compound; case; functional; remark; result
β-Si3N4(0001) with surface group densities of 6.0 nm⁻² for OH and 6.0 nm⁻² for NH; etch step (*N)2(*NH)SiF + HF(g) + HF(g) → (*N)2SiF2···*NH2 + HF(g) (HF adding across the Si-N back bond (to *NH), with a second HF as the proton's relay), 1.50 nm² cell; r2SCAN+rVV10; "this method missed its lab check on barriers; a higher saddle may lie on the way; the surface is metastable, as it has a lower form"; "barrier height ΔE‡ above the adsorbed pre-reaction complex 0.66 eV; transition state energy E_TS referenced to the free reactants -0.46 eV; energy barrier for the reverse reaction, starting from an intermediate 0.20 eV; overall activation barrier including desorption (largest uphill energy difference from any state to a later one) 1.31 eV"
(0001)-oriented α-quartz (SiO2) with 9.7 × 10¹⁴ geminal surface hydroxyls per cm²; "etch step (*O)SiCl3 + HCl(g) + H2O(g) → *OH + H2O(g) + SiCl4(g) (HCl breaking the last Si-O back bond, with H2O as the proton's relay; once the site has reacted with 1 HCl), 1.44 nm² cell"; HSE06-D3(BJ)//r2SCAN+rVV10; "r2SCAN+rVV10 missed its lab check on barriers; a lower adsorbed state, with the proton already passed, may exist"; barrier height ΔE‡ above the adsorbed pre-reaction complex 1.33 eV
Si0.5Ge0.5(100)-(2×1), with one Cl on each dimer atom; etch step Cl2(g) → Cl (held as an anion, near the surface but with no covalent bond to it) + Cl (on the site's own Ge and its neighbour Si), with the surface's Ge-Si (the named bond) parted (the first reaction of Cl2 near the Ge-Si dimer bond of (*Si)2(*SiCl)GeCl), at a site where one Si atom starts bonded to Cl at 2.04, Ge at 2.38, Ge at 2.39, Ge at 2.46 Å, 1.22 nm² cell; HSE06-D3(BJ)//r2SCAN+rVV10 with a ωB97M-V cluster correction; "r2SCAN+rVV10 missed its lab check on barriers; another bond may react more easily; one random arrangement of the alloy"; "barrier height measured from the adsorbed state 0.90 eV; apparent activation barrier relative to the separated reactants 0.73 eV; reverse barrier 0.50 eV; E_a,overall (largest rise from any state to a later one) 0.90 eV"
(0001)-oriented titanium with a clean surface; etch step CF4(g) → CF3 (on 3 Ti) + F (on 3 Ti) (CF4 breaking its C-F bond), 1.19 nm² cell; RPBE//r2SCAN+rVV10; "not checked against measurements; its electronic state is in doubt; r2SCAN+rVV10's magnetism here may be an artefact"; "barrier height measured from the adsorbed state 0.94 eV; apparent activation barrier relative to the separated reactants 1.03 eV; reverse barrier 3.53 eV; E_a,overall (largest rise from any state to a later one) 1.03 eV"
Si(110), with one H on each top Si atom; etch step (*Si)(*SiH)2SiH + MeOH(g) → (*Si)(*SiH)2Si(OCH3) + H2(g) (MeOH replacing H), 1.25 nm² cell; rev-vdW-DF2//r2SCAN+rVV10; r2SCAN+rVV10 missed its lab check on barriers; "barrier height ΔE‡ above the adsorbed pre-reaction complex 1.45 eV; transition state energy E_TS referenced to the free reactants 1.24 eV; transition-state energy relative to the adsorbed products 2.02 eV; overall activation barrier including desorption (largest uphill energy difference from any state to a later one) 1.45 eV"
a-HfO2 (6.7 OH/nm²); reaction O-H* + BCl3 → O-BCl2* + HCl, 1.19 nm² cell; rev-vdW-DF2//r2SCAN+rVV10; "r2SCAN+rVV10 missed its lab check on barriers; includes a surface proton's move; one patch of a glass that a learned potential made; the products lie above the transition state; the saddle covers only an earlier part of the step"; barrier height measured from the adsorbed state 0.33 eV
clean (110) facet of W; "reaction C4H12NSi* + H2 → C4H13NSi + H* at a full inhibitor layer of bis(dimethylamino)dimethylsilane (bound by SiMe2(NMe2)2 → SiC4H12N* + C2H6N*; 1.3 per nm²), 1.48 nm² cell"; rev-vdW-DF2//r2SCAN+rVV10; "r2SCAN+rVV10 missed its lab check on layers' densities and losses; the products lie above the transition state; the saddle covers only an earlier part of the step; the saddle may be that of another motion"; "barrier height measured from the adsorbed state 0.22 eV; ΔE_TS (vs. separated reactants) 0.17 eV"
clean (0001) facet of Ru; "reaction CHO2* + H2O → HCOOH + OH* at a full inhibitor layer of HCOOH (bound by HCOOH → CHO2* + ½ H2; 7.6 per nm²), 1.57 nm² cell"; rev-vdW-DF2//r2SCAN+rVV10; r2SCAN+rVV10 missed its lab check on layers' densities and losses; "barrier height measured from the adsorbed state 1.81 eV; ΔE_TS (vs. separated reactants) 0.97 eV"
otherwise H-passivated Ge(001)-2×1 surface; "reaction SiH2* → Si* + H2(g) (elimination from an adsorbed fragment; the group's H leaves with one of its own H atoms) bridging neighbouring atoms of two dimers in one row (Ge and Ge), 2.56 nm² cell"; rev-vdW-DF2//r2SCAN+rVV10; not checked against measurements; "activation energy 1.84 eV; barrier for the back reaction of the adsorbed products 0.82 eV"
hydroxylated (0001) surface of wurtzite-type ZnO, bearing 5.6 bridging OH groups per square nanometre; "reaction O-ZnEt* + H2O → O-Zn(OH)* + C2H6 (co-reactant's ligand exchange; following O-H* + ZnEt2 → O-ZnEt* + C2H6; the grafted Zn is bonded to one O and one OH of the surface), 1.08 nm² cell"; rev-vdW-DF2//r2SCAN+rVV10; "r2SCAN+rVV10 missed its lab check on barriers; the barrier may be largely the molecule's release from another site; the polar slab has an unscreened field"; "ΔE‡ (from the adsorbed state) 1.07 eV; relative energy of the transition state (zero = separated reactants) -0.05 eV; barrier for the back reaction of the adsorbed products 1.11 eV"
a-InGaZnO4 with 6.9 OH/nm²; "reaction O-Zr(NMe2)3* + H2O → O-Zr(NMe2)2(OH)* + HNMe2 (co-reactant's ligand exchange; following O-H* + Zr(NMe2)4 → O-Zr(NMe2)3* + HNMe2; the grafted Zr is bonded to one O and one OH of the surface), 1.16 nm² cell"; rev-vdW-DF2//r2SCAN+rVV10; "r2SCAN+rVV10 missed its lab check on barriers; a higher saddle may lie on the way; a lower path may exist; one patch of a glass that a learned potential made"; "ΔE‡ (from the adsorbed state) 0.81 eV; relative energy of the transition state (zero = separated reactants) -0.26 eV; barrier for the back reaction of the adsorbed products 0.99 eV"
(0001)-oriented 4H-SiC in which every outermost silicon atom carries one hydrogen atom; etch step (*C)3SiH + Br(g) → (*C)3Si• + HBr(g) (Br• taking H), 0.98 nm² cell; rev-vdW-DF2//r2SCAN+rVV10; "r2SCAN+rVV10 missed its lab check on barriers; no saddle was found; on the hexagonally stacked one of this polytype's two terraces; semilocal DFT tends to lower or remove radicals' barriers"; barrier height ΔE‡ above the adsorbed pre-reaction complex 0.57 eV
pristine (110) surface of NiAl; reaction H2 → H* + H*, 0.92 nm² cell; optB88-vdW//r2SCAN+rVV10; r2SCAN+rVV10 missed its lab check on barriers; "barrier height measured from the adsorbed state 0.14 eV; ΔE_TS (vs. separated reactants) 0.31 eV"
OH-terminated α-Al2O3(0001) with a bridging-OH coverage of 15.3 per nm²; "reaction O-H* + O-WCl4* → (O)2WCl3* + HCl (later ligand exchange; following O-H* + WCl5 → O-WCl4* + HCl; the grafted W is bonded to one O of the surface), 1.37 nm² cell"; HSE06-D3(BJ)//r2SCAN+rVV10; r2SCAN+rVV10 missed its lab check on barriers; "activation energy 0.74 eV; barrier for the back reaction of the adsorbed products 0.56 eV"
pristine (100) surface of TiN; "reaction [C2H5O]* + Ru(PhEt)(Et-chd) → [C2H5O]Ru(PhEt)* + Et-chd (Ru(PhEt)(Et-chd) = (1-ethyl-1,4-cyclohexadiene)(ethylbenzene)ruthenium) at a full inhibitor layer of ethanol (bound by EtOH → C2H5O* + ½ H2; 6.7 per nm²), 1.78 nm² cell"; rev-vdW-DF2//r2SCAN+rVV10; "not checked against measurements; from a constrained structure, not a true saddle; its electronic state is in doubt"; barrier height measured from the adsorbed state 6.14 eV
clean (0001) facet of Co; "reaction Ru(tmm)(CO)3 → C7H5O3Ru* + H* (by C-H scission; Ru(tmm)(CO)3 = tricarbonyl(trimethylenemethane)ruthenium), 0.84 nm² cell"; rev-vdW-DF2//r2SCAN+rVV10; "r2SCAN+rVV10 missed its lab check on barriers; the adsorbed molecule has a nearly broken bond"; barrier height measured from the adsorbed state 0.49 eV